DFT results

* Ga2SeTe2, 2D slab: DFT (PBE) DOS near E_F (about ±0.2 eV) 0.417 states/eV per atom
* TlCu2Se2 [I4/mmm, No. 139]: r2SCAN+rVV10 DOS near E_F (about ±0.2 eV) 0.449 states/eV per atom
* Ga2CdSb2 [Cmmm, No. 65]: PBE+D3(BJ) DOS near E_F (about ±0.2 eV) 0.503 states/eV per atom
* TaNbSi2 [Pmm2, No. 25], uniaxially strained by -3% along [001]: DFT (PBE) DOS near E_F (about ±0.2 eV) 0.398 states/eV per atom, mean magnitude of the group velocity on the Fermi surface 6.761 10⁵ m/s, energy relative to the unstrained structure 7.542 meV per atom, applied uniaxial stress (σ > 0 for tension) -4.937 GPa
* NbZrC2 [R-3m, No. 166]: DFT-LDA DOS near E_F (about ±0.2 eV) 0.302 states/eV per atom
* Pb2AsPS6 [C2/m, No. 12]: DFT (PBEsol) DOS near E_F (about ±0.2 eV) 0.457 states/eV per atom
* Al2Se2Te, 2D slab: revPBE DOS near E_F (about ±0.2 eV) 0.208 states/eV per atom
* BaVO2S [Pmm2]: DFT (PBE) DOS near E_F (about ±0.2 eV) 0.386 states/eV per atom, spin polarisation in the vicinity of the Fermi level 84.24 %, largest local spin magnetic moment μ_spin 0.893 Bohr magnetons
* Ge7C [P3m1, No. 156], ε_biax = +1.6% in the (0001) plane, all other strains zero: revTPSS (remark: doubtful: the k-mesh, or the interpolation on it, may be too coarse) DOS near E_F (about ±0.2 eV) 0.096 states/eV per atom
* Re2Se3Te [P3m1, No. 156]: rev-vdW-DF2 DOS near E_F (about ±0.2 eV) 0.907 states/eV per atom
* NbMnP2 [P-3m1, No. 164], under 4.5 GPa pressure: rSCAN DOS near E_F (about ±0.2 eV) 0.487 states/eV per atom, mean magnitude of the group velocity on the Fermi surface 3.758 10⁵ m/s, spin polarisation in the vicinity of the Fermi level -26.86 %, largest local spin magnetic moment μ_spin 2.523 Bohr magnetons
* FeNi2Cu [R3m]: DFT (PBEsol) DOS near E_F (about ±0.2 eV) 0.997 states/eV per atom, mean magnitude of the group velocity on the Fermi surface 2.851 10⁵ m/s, spin polarisation in the vicinity of the Fermi level -51.01 %, largest local spin magnetic moment μ_spin 2.312 Bohr magnetons, polarization-averaged intraband plasma energy 5.462 eV, basal-plane Drude plasma energy ħω_p 5.773 eV